{"formula": "amorphous In2O3", "case": "O atom (bonded to 4 In at 2.07 to 2.31 Å), defect-free, quenched sample 2", "xc": "LAK on r2SCAN geometries", "remark": "such values missed their lab check; a learned potential made the glass", "¹⁷O quadrupolar coupling constant C_Q [MHz]": -2.59}
{"formula": "HfBr4 adsorbed on bare Co(0001)", "case": "coverage 1.19 per nm², intact", "xc": "r2SCAN+rVV10", "Bader net charge on the adsorbed molecule or its fragments [e]": -0.41, "work function change upon adsorption [eV]": -0.49, "adsorbate spin magnetic moment from Hirshfeld partitioning (absolute value) [μ_B]": 0.29}
{"formula": "reaction 2 TaI5(g) + 11 Al(CH3)3(g) → Ta2Al(s) + 10 Al(CH3)2I(g) + 13 CH3(g)", "xc": "rev-vdW-DF2", "remark": "this method missed its lab check, putting depositions too far uphill", "ZPE-uncorrected reaction energy (electronic energies only) [eV]": 18.59, "reaction free energy at 200 °C with each gas at 1 bar [eV]": 10.60, "reaction free energy at 300 °C with each gas at 1 bar [eV]": 9.16, "reaction free energy at 400 °C with each gas at 1 bar [eV]": 7.73}
{"formula": "a Ga dangling bond (backed by two As and one O) near the interface of Al2O3 on cation-terminated In0.5Ga0.5As(001)", "case": "0.3 Å into the In0.5Ga0.5As from interface 2, the lower cation-terminated (001) face of In0.5Ga0.5As against Al2O3", "xc": "HISS", "remark": "one site in one model; one charge is only metastable; the same calculation in HSE06 failed its lab check on Si and SiC", "(+1/0) charge transition level above the VBM of In0.5Ga0.5As [eV]": 1.40}
{"formula": "stepped silicon (001)-(2×1) surface, rebonded SB edge structure, all other surface sites capped by H", "case": "reaction AsH3(g) → AsH2* + H* (dissociative adsorption) at two neighbouring rebonded atoms at a step's foot (bare Si and bare Si), cell cross-section 4.73 nm² parallel to the surface", "xc": "r2SCAN+rVV10", "zero-point correction to E_ads before reaction [eV]": 0.07, "ZPE(product) − ZPE(separated reactants) [eV]": 0.06}
{"formula": "gas-phase reaction TaCl5 + N2H4 → Ta(NH2NH)Cl4 + HCl", "xc": "ωB97X-D3(BJ)", "r_Ta–N (new bond in product 1) [Å]": 1.95, "Mayer bond order of the first product's new tantalum–nitrogen bond": 1.58, "Hirshfeld charge q(Ta) in the first product [e]": 0.59, "length of the newly formed H–Cl bond in the second product [Å]": 1.28, "Mayer bond order between the newly bonded H and Cl atoms in the second product": 0.99}
{"formula": "amorphous In-Ga-Zn oxide (In:Ga:Zn = 2:2:1)", "case": "Ga atom (neighbours O at 1.88, 1.91, 1.97 and 2.00 Å; H at 1.75 Å; nearest metal Zn at 2.71 Å; 1.75 Å from the defect) at interstitial H (charge -1; as H on metal; nearest metals Ga at 1.8 Å, Zn at 1.9 Å, In at 2.0 Å, Ga at 3.3 Å and Zn at 3.7 Å)", "xc": "HSE06 ΔSCF on r2SCAN geometries", "remark": "not checked against measurements; a learned potential made the glass; usually not the lowest form at this charge; without the cell's charged background, about 0.2 eV higher per unit of positive charge", "ΔEB(Ga 2p) with respect to the pristine-film Ga average [eV]": 0.26}
{"formula": "(2×1)-reconstructed Si0.5Ge0.5(100) surface with each dimer atom capped by a single H", "case": "band of the bend of SiH bonded to three Ge (2 modes per cell) at the reacting site before the step Si-H* + SiMe3(NMe2) → Si-SiMe3* + HNMe2, cell covering 1.2 square nanometres", "xc": "rev-vdW-DF2", "remark": "not checked against measurements; one random arrangement of the alloy", "IR band intensity per simulation cell (electric field along the surface normal) [km/mol]": 0.3}